Calculated properties

| crystal | symmetry | case | functional | bulk modulus [GPa] | experiment |
|---|---|---|---|---|---|
| ScNiB2 | Pnma | - | GGA-PBE | 186 | - |
| YbMnB4 | Cmmm | - | r²SCAN | 186 | - |
| PbCdF6 | R-3 | - | r2SCAN+rVV10 | 30 | - |
| Zn8(ClO4)(NO3)15 | R3 | - | r2SCAN+rVV10 | 51 | - |
| MgB | P6_3/mmc | - | r²SCAN | 95 | - |
| GdZr4N5 | P4/nmm | - | r²SCAN | 230 | - |
| rocksaline MgWN2 | - | - | r2SCAN+rVV10 | 284 | - |
| Co2Fe2As3S5 | P1 | - | r²SCAN | 139 | - |
| LiTaO2F2 | P4/nmm | - | r2SCAN+rVV10 | 83 | - |
| GdMg7 | Fm-3m | - | r²SCAN | 38 | - |
| BaAgZnP2 | I-4m2 | - | r²SCAN | 59 | - |
| ScMgB | P-3m1 | - | r²SCAN | 77 | - |
| KBa2Zn2N3 | I4/mmm | - | r²SCAN | 52 | - |
| HoScO2Br2 | Pmmn | - | r2SCAN+rVV10 | 41 | - |
| Li7TaO6 | R3 | - | r²SCAN | 103 | - |
| ordered Sr0.5Ca0.5Ru2As2 | C2/m | - | r²SCAN | 82 | - |
| double perovskite cesium sodium lanthanum chloride | - | - | r²SCAN | 20 | - |
| W2Co3Si Laves phase | - | - | r²SCAN | 316 | - |
| B-holmium(III) oxide | - | - | GGA-PBE | 149 | Ho2O3 (Mn2O3 type, Ia-3): bulk modulus = 133.7 GPa (polycrystal, 298 K, isothermal, resonance) |
| thallium nitrite | P3_121 | - | r2SCAN+rVV10 | 31 | - |
| Li2PdGe | F-43m | - | r²SCAN | 82 | - |
| NaAgSe | Fddd | nonmagnetic calculation | r2SCAN+rVV10 | 31 | - |
| full-Heusler LuPd2Sn | - | - | GGA-PBE | 114 | - |
| PbCd2O4 | Pbam | - | r²SCAN | 137 | - |